The etch step (*N)ZrF3 + HF(g) + H2O(g) → *NH + H2O(g) + ZrF4(g) (HF breaking the last Zr-N back bond, with H2O as the proton's relay; once the site has reacted with 2 HF; Zr in place of the reacting Si atom; the site also has a dative bond to *NH2) on β-Si3N4(0001) surface with 6.0 NH2 groups and 6.0 NH groups per nm² (1.50 nm² cell) was studied in RPBE//r²SCAN+rVV10 (remark: not checked against measurements), where its co-adsorption energy of the two reactant molecules (negative if bound) equals -0.67 eV, its energy of the separated products relative to the separated reactants equals -0.70 eV, its final-state energy relative to the separated reactants (products still adsorbed) equals -1.07 eV and its energy cost of releasing both volatile products from the surface into the gas phase equals 0.37 eV.
ZnS in the cubic F-43m structure with 3.12% of the S atoms replaced by Cl (8.0×10²⁰ cm⁻³) (periodic array of neutral dopants, at the undoped r2SCAN lattice, no spin-orbit coupling) was studied in TASK on r²SCAN geometries (remark: not checked against measurements), where its number of free electrons per dopant atom equals 1.